Compound; Symmetry; Case; Functional; Density of electronic states g(E) within roughly 0.2 eV on either side of the Fermi level [states/eV per atom]
Fe2Y2CSi2; C2/m; at 1.5 GPa; HSE06; 0.270
Cu2SnS3; Imm2; -; r2SCAN; 0.042
ZnCaSi; P6_3/mmc; -; optB88-vdW; 0.240
B82-AlZr2; P6_3/mmc; -; r2SCAN; 0.855